DFT results

| compound | space group | system | functional | remark | surface energy per unit area [J m-2] |
|---|---|---|---|---|---|
| PtLaGe | No. 109 | (110) surface plane | DFT (r2SCAN) | - | 1.09 |
| ZnPtCa | No. 62 | (210) surface plane | DFT (r2SCAN) | - | 0.95 |
| Ni₃B₁₂S₈ | No. 166 | (112̄0) surface plane, spin-paired calculation | DFT (r2SCAN) | may be polar | 0.88 |
| IrOsPa₆Ba₂ | No. 225 | (111) surface plane, different surface termination | DFT (r2SCAN) | perhaps lowered by a distortion | 0.88 |
| Sn₂Au | No. 186 | (0001) surface plane | r²SCAN+rVV10 | - | 0.47 |
| CsSiN₂H | No. 63 | (100) surface plane | r²SCAN+rVV10 | - | 0.38 |
| RhLi | No. 187 | (101̄1) surface plane | DFT-PBE | - | 1.44 |
| Zr2Ta3Si4 | P21/c | (001) surface | r²SCAN+rVV10 | - | 2.81 |
| CuHoSi | No. 194 | (101̄3) surface plane | DFT (r2SCAN) | - | 1.55 |
| ZnCuNb₂Ti₂ | No. 99 | (001) surface plane | DFT (r2SCAN) | - | 1.75 |
| Li2ThN2 | P-3m1 | (10-11) surface | r²SCAN+rVV10 | - | 0.97 |
| rhombohedral LaOF | No. 166 | (0001) surface plane | r²SCAN+rVV10 | - | 0.13 |
| ThRhGe3 | I4mm | (100) surface | r²SCAN+rVV10 | - | 1.27 |
| Ir₂KB₂ | No. 139 | (001) surface plane | DFT (r2SCAN) | - | 0.45 |
| PbTi2SnO6 | C2/m | (101) surface | r²SCAN+rVV10 | - | 0.54 |
| Pd₂SrBa₂ | No. 148 | (213̄1) surface plane | DFT (r2SCAN) | - | 0.53 |
| TaP2 | C2/m | (10-1) surface | DFT (r2SCAN) | - | 1.36 |
| Sn₂Pt₅Pd | No. 107 | (103) surface plane | DFT (r2SCAN) | - | 1.41 |
| NaCl-type VH | - | (110) surface plane | r²SCAN+rVV10 | - | 2.42 |
| Ga₇ZnTe₈ | No. 160 | (0001) surface plane | DFT (r2SCAN) | - | 0.07 |
| PbPtK₂ | No. 63 | (100) surface plane | r²SCAN+rVV10 | - | 0.10 |
| RuAc₂ | No. 140 | (100) surface plane | DFT-PBE | - | 0.25 |
| HgMo6S8 | R-3 | (11-23) surface | DFT (r2SCAN) | perhaps lowered by a distortion | 0.55 |
| MgNi2Ga | Fm-3m | (110) surface, no spin | DFT (r2SCAN) | - | 1.32 |